Calculated properties

According to PBEsol, an SnS-type monolayer of SnS (at +1% biaxial strain, uniform polarization reversal at fixed lattice) (remark: not checked against measurements) has a polarisation switching barrier of 4.01 meV per 4-atom cell.